First-principles data

HSE06 predicts that N replacing Te in CuCdAlTe3 (Cm, #8) (2a position with (x, y, z) = (0.15, 0, 0.88)) has a (0/−) thermodynamic transition level above the valence band edge of 0.04 eV and a (0/−) thermodynamic transition level below the conduction band edge of 1.47 eV.
DD-RSH-CAM gives a Se vacancy defect in Sr2TbAlSe5 (Cmc21, #36) (4a position with (x, y, z) = (0, 0.5, 0.91)) (remark: further charges may be stable; 4f levels left out) a (2+/0) thermodynamic transition level above the valence band edge of 1.70 eV and a (2+/0) thermodynamic transition level below the conduction band edge of 1.19 eV.
DD-RSH-CAM gives F vacancy in BaSiF6 (R-3m) a (+/0) thermodynamic transition level above the valence band edge of 10.05 eV, a (+/0) thermodynamic transition level below the conduction band edge of 4.42 eV, a (0/−) thermodynamic transition level above the valence band edge of 10.82 eV and a (0/−) thermodynamic transition level below the conduction band edge of 3.65 eV.
r2SCAN predicts that a pair made of B replacing Ga and Li replacing Ga in wurtzite GaN (remark: the host may rearrange around B_Ga–Li_Ga(+1)) has a (+/0) thermodynamic transition level above the valence band edge of -0.12 eV.
r²SCAN with HSE06 band edges gives Y replacing Sn in rutile SnO2 (remark: further charges may be stable) a (0/−) thermodynamic transition level above the valence band edge of 0.87 eV and a (0/−) thermodynamic transition level below the conduction band edge of 1.97 eV.
DD-RSH-CAM gives a N-on-Al antisite in AlN (P42/mnm, #136) a (3−/4−) thermodynamic transition level above the valence band edge of 5.01 eV and a (3−/4−) thermodynamic transition level below the conduction band edge of 1.12 eV.
DD-RSH-CAM predicts that O on N's site in K-phase YSiO2N (C2/c) (site 8f at 0.1 0.34 0.12) (remark: By its imaginary polar vibration the perfect crystal would distort at 0 K, and these numbers are for the undistorted form) has a (+/−) thermodynamic transition level above the valence band edge of 5.66 eV and a (+/−) thermodynamic transition level below the conduction band edge of 1.45 eV.
r²SCAN+rVV10 with HSE06 band edges gives a Sb-on-Al antisite in ordered In0.5Al0.5Sb (I-42d, #122) a (2+/+) thermodynamic transition level above the valence band edge of 0.43 eV, a (2+/+) thermodynamic transition level below the conduction band edge of 0.90 eV, a (+/0) thermodynamic transition level above the valence band edge of 0.81 eV and a (+/0) thermodynamic transition level below the conduction band edge of 0.52 eV.
DD-RSH-CAM predicts that Ru replacing Ba in rhombohedral BaTiO3 (remark: further charges may be stable) has a (0/−) thermodynamic transition level above the valence band edge of 3.96 eV, a (0/−) thermodynamic transition level below the conduction band edge of 1.26 eV, a (−/2−) thermodynamic transition level above the valence band edge of 4.72 eV and a (−/2−) thermodynamic transition level below the conduction band edge of 0.50 eV.
r2SCAN gives a pair made of N on a lattice site and Si on a lattice site in cubic diamond (C) a (+/0) thermodynamic transition level above the valence band edge of 2.75 eV and a (0/−) thermodynamic transition level above the valence band edge of 3.71 eV.
r2SCAN predicts that a pair made of S replacing O and Y replacing Hf in m-HfO2 (remark: a level of S_O–Y_Hf may be missing) has a (3+/+) thermodynamic transition level above the valence band edge of 0.91 eV and a (+/−) thermodynamic transition level above the valence band edge of 1.47 eV.
HSE06 predicts that La replacing Sr in Sr2ZnP2 (Cmc21, #36) (4a position with (x, y, z) = (0, 0.03, 0)) has a (+/0) thermodynamic transition level above the valence band edge of 1.52 eV and a (+/0) thermodynamic transition level below the conduction band edge of 0.02 eV.
DD-RSH-CAM predicts that a Bi-on-In antisite in perovskite BiInO3 (Pna21, #33) (remark: further charges may be stable) has a (2+/0) thermodynamic transition level above the valence band edge of 1.71 eV and a (2+/0) thermodynamic transition level below the conduction band edge of 3.09 eV.
HSE06 predicts that a Li vacancy defect in LiHo3Ge2O8F2 (C2/c, #15) (remark: further charges may be stable; 4f levels left out) has a (0/−) thermodynamic transition level above the valence band edge of 0.89 eV and a (0/−) thermodynamic transition level below the conduction band edge of 5.29 eV.
r²SCAN+rVV10 with HSE06 band edges predicts that Hf replacing Ac in AcCl3 (P63/m, #176) (remark: further charges may be stable) has a (+/0) thermodynamic transition level above the valence band edge of 3.98 eV, a (+/0) thermodynamic transition level below the conduction band edge of 2.40 eV, a (0/−) thermodynamic transition level above the valence band edge of 5.48 eV, a (0/−) thermodynamic transition level below the conduction band edge of 0.89 eV, a (−/2−) thermodynamic transition level above the valence band edge of 6.06 eV and a (−/2−) thermodynamic transition level below the conduction band edge of 0.31 eV.
r²SCAN+rVV10 with HSE06 band edges predicts that Y vacancy in YSbSe3 (P21/m) (remark: further charges may be stable) has a (+/3−) thermodynamic transition level above the valence band edge of 0.23 eV and a (+/3−) thermodynamic transition level below the conduction band edge of 1.11 eV.
r²SCAN with HSE06 band edges predicts that V vacancy in BiVO4 (Pbcn) (remark: further charges may be stable) has a (−/5−) thermodynamic transition level above the valence band edge of 1.78 eV and a (−/5−) thermodynamic transition level below the conduction band edge of 1.96 eV.
r²SCAN+rVV10 with HSE06 band edges predicts that a N vacancy defect in C6H4CsNO3 (P21/c, #14) has a (+/0) thermodynamic transition level above the valence band edge of 1.16 eV, a (+/0) thermodynamic transition level below the conduction band edge of 2.62 eV, a (0/−) thermodynamic transition level above the valence band edge of 2.77 eV and a (0/−) thermodynamic transition level below the conduction band edge of 1.01 eV.
DD-RSH-CAM gives interstitial O in BaGa4O7 (Pmn21) a (+/0) thermodynamic transition level above the valence band edge of 3.41 eV, a (+/0) thermodynamic transition level below the conduction band edge of 3.08 eV, a (0/2−) thermodynamic transition level above the valence band edge of 3.92 eV and a (0/2−) thermodynamic transition level below the conduction band edge of 2.57 eV.
HSE06 gives F replacing Se in cristobalite-like GeSe2 (I-42d, #122) a (+/0) thermodynamic transition level above the valence band edge of 1.09 eV, a (+/0) thermodynamic transition level below the conduction band edge of 1.37 eV, a (0/−) thermodynamic transition level above the valence band edge of 1.28 eV and a (0/−) thermodynamic transition level below the conduction band edge of 1.18 eV.
r²SCAN+rVV10 with HSE06 band edges gives an Al-on-Te antisite in BaAl2Te4 (P4/nbm, #125) (remark: further charges may be stable) a (+/0) thermodynamic transition level above the valence band edge of 1.32 eV, a (+/0) thermodynamic transition level below the conduction band edge of 0.94 eV, a (0/−) thermodynamic transition level above the valence band edge of 1.94 eV and a (0/−) thermodynamic transition level below the conduction band edge of 0.31 eV.
r²SCAN with HSE06 band edges predicts that Sr replacing Cs in β-Cs2I4O11 (at (0.37, 0.25, 0.43) on a 4e lattice site) has a (+/−) thermodynamic transition level above the valence band edge of 2.66 eV and a (+/−) thermodynamic transition level below the conduction band edge of 1.67 eV.
HSE06 predicts that Mg replacing Al in YAlTeO6 (P-31c, #163) (remark: further charges may be stable) has a (0/−) thermodynamic transition level above the valence band edge of 0.82 eV and a (0/−) thermodynamic transition level below the conduction band edge of 4.82 eV.
r2SCAN gives Bi on Si's site next to Pt on Si's site in diamond cubic Si (Fd-3m) a (+/0) thermodynamic transition level above the valence band edge of 0.30 eV.